Calculated properties

When In on C's site in C (Fd-3m) (net spin 2 μB at charge +1 and 1 μB at charge 0) is calculated with DD-r2SCAN (remark: such values missed their lab check), the Franck–Condon energy EFC in final charge state +1, from the ground-state geometry of initial charge state 0 is 0.18 eV, the S (q = +1, from the q = 0 geometry) is 2.6, the effective phonon energy ħΩ in charge state +1, along the +1/0 configuration coordinate is 67 meV, the Franck–Condon energy EFC in final charge state 0, from the ground-state geometry of initial charge state +1 is 0.21 eV, the S (q = 0, from the q = +1 geometry) is 2.7 and the effective phonon energy ħΩ in charge state 0, along the +1/0 configuration coordinate is 78 meV. When gaseous TiCl4(NCMe) (name: (acetonitrile)tetrachlorotitanium) is calculated with binary-encounter-Bethe (BEB) theory on G0W0 levels//ωB97X-D3(BJ) (remark: not checked against measurements), the total electron ionization cross section at 100 eV is 23.3 Å², the total electron ionization cross section at 200 eV is 18.2 Å², the total electron ionization cross section at 500 eV is 10.6 Å² and the total electron ionization cross section at 1000 eV is 6.37 Å². When the gas-phase ion-pair formation e⁻ + Ni(NMe2)2 → Ni(NMe2)⁻ + NMe2⁺ (rearranged) + e⁻ is calculated with CCSD(T)//ωB97X-D3(BJ) (remark: not checked against measurements; a ground state's spin is unsure), the Eth (thermochemical, 0 K) is 7.93 eV. We ran BEEF-vdW on rev-vdW-DF2 geometries on an ordered monolayer of the silanetriol C6H3F5O3Si (O-H* + R-Si(OH)3 → O-Si(OH)2R* + H2O, R = pentafluorophenyl) on 4H-SiC(0001) with one OH on every top-layer Si atom (remark: this kind of calculation missed its lab check; on the hexagonally stacked one of this polytype's two terraces; the silanes aren't cross-linked) and found that its most favourable monolayer density in terms of energy per molecule (of 3.05, 3.49 and 4.07) is 3.05 molecules/nm². We ran HSE06 on r2SCAN geometries on an O atom (bonded to 2 In and 2 Zn; 3.13 Å from the defect) at an O vacancy holding one H (charge +1; as H on metal; the missing O was bonded to 3 In; nearest metals In at 1.7 Å, In at 2.0 Å, In at 3.3 Å, Zn at 3.5 Å and In at 3.6 Å) in amorphous In-Zn oxide (In:Zn = 2:1) (remark: such values missed their lab check; a learned potential made the glass; includes a lasting rearrangement of the glass) and found that its nuclear quadrupole coupling constant C_Q of ¹⁷O is -2.45 MHz. When an O atom (neighbours In at 2.06 Å (which has 6 O), In at 2.07 Å (5 O), In at 2.14 Å (5 O)) in amorphous mixed oxide of indium, gallium and zinc in the atomic proportions 3:1:1 (melt-quench model no. 6, without defects, 1 eV smearing, energy calibration from the experimental ZnO peak position) is calculated with r2SCAN with a full core hole (remark: such values missed their lab check; a learned potential made the glass), the O K-edge absorption onset at a cross section of 0.25 Mb is 531.23 eV, the O K-edge XAS centroid (528–548 eV) is 538.60 eV, the X-ray absorption peak energy Ep (O K edge, 1st of 2 peaks) is 532.7 eV and the energy of the 2nd of 2 peaks in the O K-edge XANES is 541.6 eV. When one impact of a neutral 50 eV Ar atom on clean Si0.5Ge0.5(100) p(2x2) slab with tilted dimers (at normal incidence, aim 0.1 Å from the highest Si, passing 0.10 Å from Si at depth 0.9 Å and 1.97 Å from Ge at depth 3.1 Å, slab at T = 0 K, depths relative to the highest host atom (positive below, negative above)) is calculated with r2SCAN molecular dynamics (remark: one trajectory, not a mean), the increase in potential energy at t = 0.8 fs is -0.02 eV, the increase in potential energy at t = 5 fs is 0.08 eV, the increase in potential energy at t = 9.2 fs is 0.63 eV, the increase in potential energy at t = 13.4 fs is 2.86 eV, the increase in potential energy at t = 17.9 fs is 16.16 eV and the increase in potential energy at t = 20.1 fs is 23.42 eV. We ran DD-PBE0 on HSE06 geometries on a complex of Hf on the Ga site and Zn on the Ga site in beta-Ga2O3 (charge +1, spin 1/2, on the Ga site with 4 O at a mean 1.84 Å and the Ga site with 6 O at a mean 2.00 Å, about C1 symmetry, nucleus: Ga with 4 O at 1.82 to 1.87 Å, 3.19 Å from the atom with the most spin) (remark: the sign means little, as η is near 1) and found that its nuclear quadrupole coupling constant (NQCC) of gallium-69 is 19.4 MHz. We ran r2SCAN on r2SCAN+rVV10 geometries on a surface O atom (bonded to 2 Al, and to Sb of the adsorbate; accepting an H bond from O; level with the adsorbate-free surface's top heavy atom) beside the adsorbed product of the step O-H* + Sb(OEt)3 → O-Sb(OEt)2* + EtOH on hydroxylated α-Al2O3 (0001) facet with bridge-bonded OH at a surface concentration of 15.3/nm² (surface concentration Γ = 0.73 nm⁻²) (remark: the product may have lower forms) and found that its initial-state Bader charge of O (no core hole) is -1.45 e. When a gain peak (mostly the antisymmetric deformation of CH3 bonded to Si) in the infrared difference spectrum (after less before, reacting groups only, field normal to the surface, 20 cm-1 line width) of the step Ge-H* + SiMe3(NMe2) → Ge-SiMe3* + HNMe2 on Ge(111), with one H on each top Ge atom (1.2 nm² cell) is calculated with r2SCAN+rVV10 (remark: the product may have lower forms), the harmonic vibrational frequency is 1451 1/cm. When the band of the Si-O stretch of OH bonded to Si (mixed with the motion of the slab's own bonds; the lower in wavenumber of 2 such; one mode per cell) at the reacting site before the step O-HfI3* + H2O → O-HfI2(OH)* + HI (earlier: HfI4 binds at O-H and loses I as HI) on Q³ α-cristobalite SiO2(101) surface (4.9 SiOH nm⁻²) (computational cell 1.6 nm² in area) is calculated with r2SCAN+rVV10 (remark: not checked against measurements), the out-of-plane IR intensity per cell is 18 km/mol. When the aqueous cleavage of the Si-H bond of SiH2(SiH3)-H (a cluster model of silicon) by HF with H3O⁺ (3 further explicit waters, etchant at 1 mol/L, its parts already together, direct path with no adduct) is calculated with r2SCAN-D4/SMD//B3LYP-D4 (remark: this method missed its lab check), the Gibbs free energy of the reactant complex relative to the separated reactants at 25 °C is 32.0 kJ mol⁻¹, the free energy barrier measured from the isolated reactants at 25 °C for forming Si–F and breaking Si–H with 3 H transfers is 88.2 kJ mol⁻¹ and the relative free energy of the product complex (PC) at 25 °C, with the sum of the isolated reactants set to zero is -33.9 kJ mol⁻¹. When gaseous ReF4 (name: rhenium tetrafluoride) is calculated with binary-encounter-Bethe (BEB) theory on G0W0 levels//ωB97X-D3(BJ) (remark: not checked against measurements), the maximum total electron ionization cross section σ_max is 9.36 Å² and the electron kinetic energy at the ionisation cross-section peak (E_peak) is 109 eV. We ran PBEsol on r2SCAN geometries on Ti diffusion via vacancies in AuAl2 (#225) (substituting for Al, as a complex with a vacant Al site) (remark: not checked against measurements; activation energies built on it missed their lab check) and found that its migration barrier in all three dimensions is 1.04 eV and its highest saddle-point energy for solute jumps, relative to the most stable solute–vacancy pair is 0.92 eV. When AlI3* → AlI2* + I* on Al-terminated θ-CuAl2(001) with 8.2 Cl/nm² preadsorbed (slab area 1.46 × 10⁻¹⁴ cm² per cell) is calculated with optB88-vdW//rev-vdW-DF2 (remark: the same calculation in rev-vdW-DF2 missed its lab check on clean surfaces' barriers; the surface itself rearranges; the layer rearranges into a higher form than its reference, and a lower one may exist), the activation energy from the adsorbed reactant is 0.98 eV. When the reaction Ir(C2H4)2(Cp)* + O* → Ir(cyclo[CCHCHCHCH])(C2H4)2* + OH* on Ir(100) is calculated with optB88-vdW//rev-vdW-DF2 (remark: this method puts whole depositions too far uphill; an adsorbate's ring lies on the surface, and has nearly left its metal), the energy change of the surface reaction, each species adsorbed on its own is -3.36 eV.